Calculated properties

At the r2SCAN level, a (110) slab of MnPd4Cu4 (~11 Å thick, indexed on the ordered crystal's axes, outermost Cu replaced by Zn) shows an electronic density of states near the Fermi level (within about 0.2 eV) of 0.304 states/eV per atom, a spin polarisation of the electronic states near the Fermi level of -6.61 % and a largest single-site spin moment (m_max) of 4.073 Bohr magnetons.